DFT results

- α-cristobalite SiO2(101) with 4.9 single silanols per nm², band of the antisymmetric Si-C stretch of CH3 bonded to Si (mixed with the rock of CH3 bonded to Si; one mode per cell) at the reacting site before the step O-SiMe3* + MgCp2 → O-Mg(C5H5)* + Si(C5H5)Me3 (earlier: SiMe3(NMe2) binds at O-H and loses NMe2 as HNMe2), 1.6 nm² cell: rev-vdW-DF2 average length of the stretching bonds 1.871 Å